Simulation summary

Calculations on the reaction O-Sn(tBu)(NMe2)2* + H2O → O-Sn(tBu)(NMe2)(OH)* + HNMe2 (co-reactant's ligand exchange; following O-H* + Sn(tBu)(NMe2)3 → O-Sn(tBu)(NMe2)2* + HNMe2; the grafted Sn is bonded to one O of the surface) on hydroxylated rutile SnO2(110), with 4.7 terminal OH and 4.7 bridging OH per nm² (1.29 nm² cell) with r2SCAN+rVV10 (remark: other bonds change too; sensitive to the slab's thickness) yield a length of the new Sn-O bond in the product of 1.96 Å.